Computed values

| Compound | Space group | Functional | ΔEf [eV/atom] |
|---|---|---|---|
| Pb₂Sn₂Au₂Sr₃ | Cm, No. 8 | HSE06 | -0.59 |